{"formula": "cubic Ti3Sn", "sg": "Fm-3m", "xc": "r2SCAN meta-GGA", "lowest zone-center optical phonon frequency (negative if imaginary) [1/cm]": 165.6}
{"formula": "cubic Fe3In", "sg": "Pm-3m", "case": "in the Pt3In lattice", "xc": "GGA-PBE", "lowest zone-center optical phonon frequency (negative if imaginary) [1/cm]": 68.49}
{"formula": "O3-sodium cobalt oxide", "sg": "R-3m", "xc": "GGA-PBEsol", "lowest zone-center optical phonon frequency (negative if imaginary) [1/cm]": 197.8}
{"formula": "trigonal Cd2HgS3", "sg": "P3m1", "xc": "DFT-LDA", "lowest zone-center optical phonon frequency (negative if imaginary) [1/cm]": 26.41}
{"formula": "tetragonal MgGeSi2N4", "sg": "I-4", "xc": "PET-OMat-S (machine-learned potential)", "lowest zone-center optical phonon frequency (negative if imaginary) [1/cm]": 99.87}
{"formula": "tetragonal In2S2Te", "sg": "I4/mmm", "xc": "PET-MAD-S 1.6 (machine-learned potential)", "lowest zone-center optical phonon frequency (negative if imaginary) [1/cm]": 44.45}
{"formula": "zincite (zinc oxide)", "xc": "GGA-PBE", "lowest zone-center optical phonon frequency (negative if imaginary) [1/cm]": 108.0}
{"formula": "Cd2SSe", "sg": "P4/mmm", "xc": "PBEsol+SOC", "lowest zone-center optical phonon frequency (negative if imaginary) [1/cm]": 39.72}
{"formula": "CaTiO3", "sg": "Pm-3m", "case": "on the lattice of SrTiO3", "xc": "GGA-PBE", "lowest zone-center optical phonon frequency (negative if imaginary) [1/cm]": -176.3}
{"formula": "orthorhombic Na3BiO4", "sg": "Cmmm", "case": "-2.4% biaxial strain in (001), no Poisson relaxation", "xc": "GGA-PBEsol", "lowest zone-center optical phonon frequency (negative if imaginary) [1/cm]": 83.38}
{"formula": "trigonal BeZnO2", "sg": "P3m1", "xc": "GGA-PBE", "lowest zone-center optical phonon frequency (negative if imaginary) [1/cm]": 178.9, "average electronic part of the relative permittivity": 3.849, "static refractive index n(0) averaged over directions": 1.962, "Δn (n_e − n_o)": 0.053}
{"formula": "CrB-type strontium monosilicide", "xc": "GGA-PBE", "lowest zone-center optical phonon frequency (negative if imaginary) [1/cm]": 107.3}
{"formula": "monoclinic SnGeSi4N8", "sg": "Pm", "xc": "PET-OMat-S (machine-learned potential)", "lowest zone-center optical phonon frequency (negative if imaginary) [1/cm]": 98.90}
{"formula": "tetragonal Cu2CdTiS4", "sg": "I-42m", "xc": "r2SCAN meta-GGA", "lowest zone-center optical phonon frequency (negative if imaginary) [1/cm]": 62.27}
{"formula": "magnesium iodide (MgI2)", "case": "2D form, -0.8% in-plane uniaxial strain perpendicular to the shortest lattice vector", "xc": "MACE-MPA-0 (machine-learned potential)", "lowest zone-center optical phonon frequency (negative if imaginary) [1/cm]": 59.17}
{"formula": "K2LiFeH6", "sg": "P4/mmm", "xc": "PET-OMat-S (machine-learned potential)", "lowest zone-center optical phonon frequency (negative if imaginary) [1/cm]": 114.2}
{"formula": "hexagonal Zr2CrN", "sg": "P63/mmc", "xc": "MACE-MPA-0 (machine-learned potential)", "lowest zone-center optical phonon frequency (negative if imaginary) [1/cm]": 40.47}
{"formula": "Zn2SSe", "sg": "P3m1", "xc": "GGA-PBE", "lowest zone-center optical phonon frequency (negative if imaginary) [1/cm]": 45.32, "average electronic part of the relative permittivity": 6.577}
{"formula": "trigonal InGaN2", "sg": "P3m1", "case": "under biaxial strain of +1% in the (0001) plane", "xc": "GGA-PBE", "lowest zone-center optical phonon frequency (negative if imaginary) [1/cm]": 107.6}
{"formula": "Cd2PI", "sg": "P3m1", "case": "-2.4% biaxial strain in the (0001) plane", "xc": "DFT-LDA", "lowest zone-center optical phonon frequency (negative if imaginary) [1/cm]": 27.45}
{"formula": "orthorhombic GeZrO3", "sg": "Amm2", "xc": "GGA-PBEsol", "lowest zone-center optical phonon frequency (negative if imaginary) [1/cm]": -227.5}
{"formula": "trigonal TiSiC2", "sg": "P3m1", "xc": "GGA-PBE", "lowest zone-center optical phonon frequency (negative if imaginary) [1/cm]": 49.77, "average electronic part of the relative permittivity": 12.77, "static refractive index n(0) averaged over directions": 3.574}
{"formula": "BiSbSTe2", "case": "2D form", "xc": "GGA-PBE", "lowest zone-center optical phonon frequency (negative if imaginary) [1/cm]": 41.51}
{"formula": "hexagonal MoPtTe4", "sg": "P-6m2", "xc": "rVV10", "lowest zone-center optical phonon frequency (negative if imaginary) [1/cm]": 21.98}
{"formula": "NbMoN2", "sg": "P-3m1", "xc": "PET-OMAD-S (machine-learned potential)", "lowest zone-center optical phonon frequency (negative if imaginary) [1/cm]": 176.1}
{"formula": "LiOH", "sg": "R3m", "xc": "GGA-PBEsol", "lowest zone-center optical phonon frequency (negative if imaginary) [1/cm]": 365.5, "average electronic part of the relative permittivity": 2.618}
{"formula": "hexagonal SrAu5", "sg": "P6/mmm", "case": "uniaxial strain ε = +0.75% along [0001]", "xc": "GGA-PBE", "lowest zone-center optical phonon frequency (negative if imaginary) [1/cm]": 37.87}
{"formula": "hexagonal AgCuAl2", "sg": "P-6m2", "case": "under biaxial strain of -1% in the (0001) plane", "xc": "EAM (force field)", "remark": "doubtful: it relaxed to a cell whose proportions differ from the given one's by over 8%", "lowest zone-center optical phonon frequency (negative if imaginary) [1/cm]": 55.00}
{"formula": "antiperovskite Sc3InN", "sg": "Pm-3m", "xc": "PET-MAD-S 1.6 (machine-learned potential)", "lowest zone-center optical phonon frequency (negative if imaginary) [1/cm]": 150.1}
{"formula": "hexagonal NbWS4", "sg": "P-6m2", "case": "under biaxial strain of -1% in the (0001) plane", "xc": "GFN1-xTB (tight binding)", "lowest zone-center optical phonon frequency (negative if imaginary) [1/cm]": 14.70}
{"formula": "cubic Ba2TiMoO6", "sg": "Fm-3m", "xc": "PET-OMat-S (machine-learned potential)", "lowest zone-center optical phonon frequency (negative if imaginary) [1/cm]": 119.5}
{"formula": "BaPbPI", "sg": "Pmm2", "xc": "GGA-PBE", "lowest zone-center optical phonon frequency (negative if imaginary) [1/cm]": -27.23}